Q: What does HSE06 give for Ba17PbCr12S36 [C2]?
A: The density is 4.60 g/cm³ and the energy above competing phases is 48 meV/atom.